Simulation summary

| Crystal | Case | Functional | Remark | Defect formation energy at the boundary minus that of the same defect in bulk CoSi2 [eV] |
|---|---|---|---|---|
| diffusion of the interstitial H along the coincidence interface of Si-terminated CoSi2(111) with Ti(0001) | 7:12 surface unit cells, twist angle 10.9°, in-plane strain in Ti of -2.2% and -2.2% | RPBE | the same calculation in r2SCAN missed its lab check; an idealized interface; the defect probably lies lower away from the interface; not relaxed in its magnetic state; the interface was relaxed in a higher electronic state | -1.37 |